Simulation summary

Ba2Mn2OSe2F2 (space group I4/mmm), F migration by the interstitial mechanism, charge: -1, path: the easiest | r2SCAN on a learned potential's paths | E_m: 0.39 eV